DFT results

r²SCAN predicts that CoNiAl2 (P4/mmm) has a shear modulus of 110 GPa and a Young's modulus of 274 GPa.